1. a-Si3N4 with an areal density of 4.3 per nm² for NH2 and 4.3 per nm² for NH, butanethiol adsorbed, simulation cell cross-section 1.16 nm²: rev-vdW-DF2//r²SCAN+rVV10 (remark: not checked against measurements; one patch of a glass that a learned potential made; the slab has a lower form) non-dissociative adsorption energy (negative if bound) -0.71 eV
2. TiN(111), with a full layer of O in the places of the next N, and H on one O in three, TiCl4 adsorbed, 0.93 nm² cell: RPBE//r²SCAN+rVV10 (remark: not checked against measurements) non-dissociative adsorption energy (negative if bound) 0.60 eV
3. amorphous SiO2 surface with an OH density of 4.1 nm⁻², ethanethiol adsorbed, simulation cell cross-section 1.45 nm²: rev-vdW-DF2//r²SCAN+rVV10 (remark: not checked against measurements; one patch of a glass that a learned potential made; the slab has a lower form) non-dissociative adsorption energy (negative if bound) -0.80 eV
4. amorphous Al2O3 surface with an OH density of 7.2 nm⁻², MoO2Cl2 adsorbed on a full inhibitor layer of hexamethyldisilazane (bound by SiMe3(NHSiMe3) + H* → SiC3H9* + SiC3H11N; 2.7 per nm²), less one molecule per cell,, simulation cell cross-section 1.11 nm²: ωB97M-V//r²SCAN+rVV10 (remark: not checked against measurements; one patch of a glass that a learned potential made; the slab has a lower form) non-dissociative adsorption energy (negative if bound) -1.26 eV
5. bare Ru(0001), bis(ethylcyclopentadienyl)ruthenium adsorbed on a full inhibitor layer of ethanethiol (bound by EtSH → C2H5S* + ½ H2; 6.3 per nm²), less one molecule per cell,, 1.57 nm² cell: rev-vdW-DF2//r²SCAN+rVV10 (remark: not checked against measurements) non-dissociative adsorption energy (negative if bound) -0.53 eV
6. bare tungsten(110), tetrakis(dimethylamido)molybdenum adsorbed on a full inhibitor layer of bis(dimethylamino)dimethylsilane (bound by SiMe2(NMe2)2 → SiC4H12N* + C2H6N*; 1.3 per nm²), less one molecule per cell,, simulation cell cross-section 1.48 nm²: optB88-vdW//r²SCAN+rVV10 (remark: not checked against measurements; the inhibitors move aside, over an unknown barrier) non-dissociative adsorption energy (negative if bound) -2.70 eV